| Formula | Symmetry | Case | Theory | Remark | Result |
|---|---|---|---|---|---|
| pyrite-type palladium pernitride | Pa-3 | - | PBEsol | - | atomic volume 9.6 A^3/atom |
| alpha-Sr2VO4 | I4/mmm | (001) facet, thickness t = 12.6 Å | r2SCAN | - | DOS near EF (about ±0.2 eV) 0.337 states/eV per atom; spin polarisation in the vicinity of the Fermi level 97.93 %; largest single-site spin moment (m_max) 0.985 μ_B |
| Ga2AlBAs4 | Cm | - | r2SCAN | - | lattice constant a 12.76 Å; cell parameter along the b axis 3.842 Å; lattice constant c 6.731 Å |
| PdSn | - | (110)-oriented film, roughly 10 Å in thickness, outermost Sn sites occupied by Si | rev-vdW-DF2 | - | calculated band gap 0.00 eV |
| MoRuAl4 | Cmmm | (100) surface, 4.5 Å film | LDA | - | DOS near EF (about ±0.2 eV) 0.946 states/eV per atom |
| C11b Ti2Pd | - | Ge-for-Ti substitution, substitution level 1/18 | r²SCAN+SOC | doubtful: it includes the strain energy of another functional's geometry | substitution energy E_sub -0.27 eV |
| PtPd3 | P-6m2 | (11-20) facet, thickness t = 8.2 Å | HSEsol | - | WF 4.93 eV |
| CaSc2Pt3 | P4/mmm | Ag-for-Pt substitution (14-fold site), substitution level 1/12 | WC | doubtful: it includes the strain energy of another functional's geometry | substitution energy E_sub 1.69 eV |